{"formula": "monoclinic TiVW4N6", "sg": "Pm", "case": "S at the N position (S_N) (site 4 of 6), substituted fraction x = 1/12", "xc": "r²SCAN", "substitution energy E_sub [eV]": 2.7}
{"formula": "η-carbide-type Ti4Ni2O", "case": "Pt at the Ni position (Pt_Ni), substituted fraction x = 1/8", "xc": "GGA-PBEsol", "substitution energy E_sub [eV]": -1.1}
{"formula": "hexagonal Ba4SrInGa5", "sg": "P-6m2", "case": "Si at the Ga position (Si_Ga) (3-fold site), substituted fraction x = 1/20", "xc": "SG4", "remark": "doubtful: it includes the strain energy of another functional's geometry", "substitution energy E_sub [eV]": 0.1}
{"formula": "cubic TiIrCuAl", "sg": "F-43m", "case": "Co at the Ir position (Co_Ir), substituted fraction x = 1/8", "xc": "AM05", "remark": "doubtful: it includes the strain energy of another functional's geometry", "substitution energy E_sub [eV]": 0.9}